Computed values

HSE06 + spin-orbit coupling run on HgCdSe2 (space group P3m1) finished: hole effective mass along the heaviest direction = 1.5 m_e, density-of-states mass m_d* for holes = 0.67 m_e, valence-band effective DOS at 300 K = 1.4e+19 cm⁻³